Calculated properties

HSE06 predicts that the W adatom defect in free-standing monolayer WSe2 (2H phase) (remark: the same atoms are lower as another defect; such values missed their lab check) has a (0/-1) acceptor level above the valence band of 1.58 eV, a (0/-1) acceptor level below the conduction band of 0.50 eV, a defect level ε(0/-1) with respect to the vacuum level of -3.89 eV, a (-1/-2) double acceptor level above the valence band of 2.26 eV, a (-1/-2) double acceptor level below the conduction band of -0.18 eV and a defect level ε(-1/-2) with respect to the vacuum level of -3.22 eV.
HSE06 gives Ti incorporated on the B sublattice (Ti_B) in hexagonal BN (remark: less sure for a partly filled d or f shell; the host's gap may be too narrow; this method missed its lab check) a (+1/0) donor level above the valence band of 3.11 eV, a (+1/0) donor level below the conduction band of 2.41 eV, a (0/-1) acceptor level above the valence band of 4.52 eV and a (0/-1) acceptor level below the conduction band of 0.99 eV.
HSE06 predicts that Te incorporated on the O sublattice (Te_O) in β-Ga2O3 (on the O site with 4 Ga neighbours at a mean 2.01 Å, net spin 0 μB at charge +6 and 1 μB at charge +5, in a metastable form at charge +5) (remark: it has rearranged away from the named sites; the same atoms are lower as another defect; one charge is never the lowest (negative U); an unsure charge correction) has a (+6/+5) transition level above the valence band of 1.91 eV and a (+6/+5) transition level below the conduction band of 2.30 eV.
G0W0 from r2SCAN + r2SCAN relaxation energies gives the As interstitial (As_i) in HfO4Zr (P21) (an ordered alloy) (remark: a lower state may be missing; an unsure finite-size correction; the host's gap may be too narrow; not converged with the cell's size; not checked against measurements) a (+5/+3) transition level above the valence band of 2.06 eV.
r2SCAN with HSE06 band edges predicts that the Ru interstitial (Ru_i) in B-O5Ta2 (remark: not converged with the cell's size; a lower state may be missing; less sure for a partly filled d or f shell; an unsure finite-size correction; the carriers may be the host's own; a charge may not be stable; the host's gap is unsure) has a (+6/+5) transition level above the valence band of 0.36 eV and a (+6/+5) transition level below the conduction band of 4.38 eV.
DD-r2SCAN gives As on C's site next to interstitial H in C (Fd-3m) (in its lowest form at each charge) (remark: the pair may not be bound) a (+1/0) donor level above the valence band of 2.71 eV, a rate of change with pressure of ET − EV for the (+1/0) level of -11 meV/GPa and a pressure coefficient of EC − ε(+1/0) of 17 meV/GPa.
G0W0 from r2SCAN + r2SCAN relaxation energies predicts that Cr incorporated on the Nb sublattice (Cr_Nb) in rhombohedral LiNbO3 (R3c) (remark: less sure for a partly filled d or f shell; a charge may not be stable; the host's gap is unsure; not converged with the cell's size; not checked against measurements) has a (+1/0) donor level above the valence band of 2.29 eV.
PBEsol on r2SCAN geometries gives amorphous Si3N4 with one added Sn atom (mean over cells' lowest sites) (remark: not checked against measurements; a learned potential made the glass; the guest binds to a flaw of the glass in some cells; charge or spin leaves the guest in some cells; an electronic state is unsure; a charge between them is left out, as it didn't stay on the guest; inside a band) a (+4/+2) transition level above the valence band of -0.64 eV.
dielectric-dependent range-separated hybrid r2SCAN predicts that Ru_Mo defect in a free-standing 2H-MoS2 monolayer (remark: such values missed their lab check) has a (0/-1) acceptor level above the valence band of 2.41 eV, a (0/-1) acceptor level below the conduction band of 0.35 eV and a defect level ε(0/-1) with respect to the vacuum level of -4.25 eV.
DD-RSH-CAM + a hydrogenic model with r2SCAN's band mass gives the Na interstitial (Na_i) in rutile GeO2 (P42/mnm) (remark: a lower state may be missing; the host's gap may be too wide; this method missed its lab check) a (+1/0) donor level above the valence band of 5.21 eV and a (+1/0) donor level below the conduction band of 0.02 eV.
DD-r2SCAN gives a substitutional Pt atom (Pt_Ge) in diamond-cubic Ge (net spin 1 μB at charge +1 and 0 μB at charge 0) (remark: the spin is unsure) a (+1/0) donor level above the valence band of 0.07 eV and a (+1/0) donor level below the conduction band of 0.63 eV. Experiment gives Ge (Fd-3m) a defect level below the conduction band of 0.21 eV (for Pt, electron trap, donor assignment questioned, DLTS).
HISS gives Pd incorporated on the Si sublattice (Pd_Si) in 4H-CSi (P63mc) (on the hexagonal site of Si, net spin 0 μB at charge +2 and 1 μB at charge +1) (remark: this method missed its lab check) a (+2/+1) double donor level above the valence band of 0.46 eV and a (+2/+1) double donor level below the conduction band of 3.22 eV.
r2SCAN with HSE06 band edges predicts that W incorporated on the Ta sublattice (W_Ta) in ferroelectric LiO3Ta (R3c) (remark: spin-orbit coupling matters here, and is left out; less sure for a partly filled d or f shell; a charge may not be stable; the host's gap is unsure) has a (0/-1) acceptor level above the valence band of 4.44 eV, a (0/-1) acceptor level below the conduction band of 1.00 eV, a (-1/-2) double acceptor level above the valence band of 4.67 eV and a (-1/-2) double acceptor level below the conduction band of 0.77 eV.
r2SCAN gives F on O's site in θ-Al2O3 (C2/m) (in its lowest form at each charge) (remark: not checked against measurements) a (+1/-1) transition level above the valence band of 5.29 eV, a rate of change with pressure of ET − EV for the (+1/-1) level of 17 meV/GPa and a pressure coefficient of EC − ε(+1/-1) of 28 meV/GPa.
r2SCAN with HSE06 band edges predicts that As incorporated on the N sublattice (As_N) in Al3N4Y (Cm) (an ordered alloy, on the 2a site with 4 Al neighbours at a mean 2.02 Å) (remark: a lower state may be missing; an unsure finite-size correction; a charge may not be stable; the host's gap may be too narrow) has a (+3/+2) triple donor level above the valence band of 0.57 eV and a (+3/+2) triple donor level below the conduction band of 3.14 eV.
r2SCAN gives C incorporated on the O sublattice (C_O) in baddeleyite-type HfO2 (in its lowest form at each charge) (remark: its two charges lie on unlike sites or axes; not checked against measurements) a (+1/-2) transition level above the valence band of 2.19 eV, a rate of change with pressure of ET − EV for the (+1/-2) level of 15 meV/GPa and a pressure coefficient of EC − ε(+1/-2) of -10 meV/GPa.
G0W0 from r2SCAN + r2SCAN relaxation energies gives Ta incorporated on the Si sublattice (Ta_Si) in zinc-blende GeSi (F-43m) (remark: spin-orbit coupling matters here, and is left out; less sure for a partly filled d or f shell; not converged with the cell's size; not checked against measurements) a (0/-1) acceptor level above the valence band of 0.92 eV.
rev-vdW-DF2 gives free-standing 1T-SnS2 monolayer with Ti at the S site (remark: the same atoms are lower as another defect; such values missed their lab check) a (0/-1) acceptor level above the valence band of 1.59 eV, a (0/-1) acceptor level below the conduction band of -0.11 eV and a defect level ε(0/-1) with respect to the vacuum level of -5.35 eV.
HSE06 gives Rh incorporated on the Si sublattice (Rh_Si) in N2OSi2 (Cmc21) (remark: less sure for a partly filled d or f shell; the host's gap may be too narrow) a (-2/-3) triple acceptor level above the valence band of 5.21 eV, a (-2/-3) triple acceptor level below the conduction band of 1.39 eV, a (-3/-4) transition level above the valence band of 5.92 eV and a (-3/-4) transition level below the conduction band of 0.68 eV.
r2SCAN predicts that the H interstitial neighboring a substitutional Pd atom (H_i–Pd_Si) in diamond cubic Si (net spin 1 μB at charge 0 and 0 μB at charge -1) (remark: the spin is unsure; this method missed its lab check) has a (0/-1) acceptor level above the valence band of 0.61 eV and a (0/-1) acceptor level below the conduction band of 0.16 eV.
HSE06 gives Re_Mo–V_Te complex in free-standing monolayer 2H-MoTe2 (remark: such values missed their lab check) a (+1/0) donor level above the valence band of 0.30 eV, a (+1/0) donor level below the conduction band of 1.27 eV, a defect level ε(+1/0) with respect to the vacuum level of -4.91 eV, a (0/-1) acceptor level above the valence band of 1.11 eV, a (0/-1) acceptor level below the conduction band of 0.46 eV and a defect level ε(0/-1) with respect to the vacuum level of -4.11 eV.
DD-RSH-CAM gives K incorporated on the Bi sublattice (K_Bi) in Aurivillius-phase Bi2O9SrTa2 (Cmc21) (remark: the carriers may be the host's own; a charge may not be stable) a (+4/+3) transition level above the valence band of 0.31 eV, a (+4/+3) transition level below the conduction band of 4.16 eV, a (+3/+2) triple donor level above the valence band of 0.95 eV and a (+3/+2) triple donor level below the conduction band of 3.53 eV.
r2SCAN+rVV10 + SOC predicts that an adatom of Pd on free-standing pentagonal monolayer PdSe2 (remark: such values missed their lab check) has a (+1/0) donor level above the valence band of -0.19 eV, a (+1/0) donor level below the conduction band of 1.79 eV, a defect level ε(+1/0) with respect to the vacuum level of -5.79 eV, a (0/-1) acceptor level above the valence band of 1.28 eV, a (0/-1) acceptor level below the conduction band of 0.32 eV and a defect level ε(0/-1) with respect to the vacuum level of -4.32 eV.
HISS predicts that Os incorporated on the Si sublattice (Os_Si) in β-N4Si3 (net spin 0 μB at charge 0 and 1 μB at charge -1) (remark: this method missed its lab check) has a (0/-1) acceptor level above the valence band of 3.88 eV and a (0/-1) acceptor level below the conduction band of 2.74 eV.
dielectric-dependent range-separated hybrid r2SCAN predicts that Ge on P's site in free-standing monolayer phosphorene (remark: such values missed their lab check) has a (0/-1) acceptor level above the valence band of 1.09 eV, a (0/-1) acceptor level below the conduction band of 1.06 eV and a defect level ε(0/-1) with respect to the vacuum level of -4.67 eV.
dielectric-dependent range-separated hybrid r2SCAN gives OH on Se's site in free-standing monolayer GaSe (remark: such values missed their lab check) a (+1/0) donor level above the valence band of 1.98 eV, a (+1/0) donor level below the conduction band of 1.76 eV, a defect level ε(+1/0) with respect to the vacuum level of -4.82 eV, a (0/-1) acceptor level above the valence band of 2.39 eV, a (0/-1) acceptor level below the conduction band of 1.35 eV and a defect level ε(0/-1) with respect to the vacuum level of -4.40 eV.
DD-r2SCAN predicts that C incorporated on the O sublattice neighboring C incorporated on the O sublattice (C_O–C_O) in monoclinic O2Zr (P21/c) (in its lowest form at each charge) (remark: its two charges lie on unlike sites or axes; not checked against measurements) has a (+1/0) donor level above the valence band of 4.18 eV, a rate of change with pressure of ET − EV for the (+1/0) level of 46 meV/GPa and a pressure coefficient of EC − ε(+1/0) of -44 meV/GPa.
DD-RSH-CAM predicts that C incorporated on the Se sublattice (C_Se) in gamma-InSe (R3m) (on the 3a site with 3 In neighbours at a mean 2.65 Å) has a (0/-1) acceptor level above the valence band of 0.36 eV and a (0/-1) acceptor level below the conduction band of 1.09 eV.
HSE06 gives P incorporated on the O sublattice (P_O) in α-quartz O2Si (in its lowest form at each charge) (remark: not checked against measurements) a (0/-1) acceptor level above the valence band of 4.88 eV, a rate of change with pressure of ET − EV for the (0/-1) level of 30 meV/GPa and a pressure coefficient of EC − ε(0/-1) of 75 meV/GPa.
DD-RSH-CAM predicts that the Ta interstitial (Ta_i) in 2H-MoSe2 (P63/mmc) (remark: a lower state may be missing; spin-orbit coupling matters here, and is left out; less sure for a partly filled d or f shell; a charge may not be stable; this method missed its lab check) has a (+3/+2) triple donor level above the valence band of 0.14 eV and a (+3/+2) triple donor level below the conduction band of 1.24 eV.
HSE06 gives substitutional N at the O site in a-InGaZnO with In:Ga:Zn = 3:2:1 (at an O site originally bonded to Ga at 1.88 Å, Ga at 1.89 Å, In at 2.25 Å, In at 2.29 Å) (remark: a learned potential made the glass; not checked against measurements, and a related check on crystals missed; one site in one model) a (+1/-1) transition level above the valence band of 1.57 eV.
HSE06 predicts that the Cl interstitial (Cl_i) in wurtzite GaN (P63mc) (remark: a lower state may be missing; the host's gap may be too narrow; this method missed its lab check) has a (+1/-1) transition level above the valence band of 2.63 eV and a (+1/-1) transition level below the conduction band of 0.58 eV.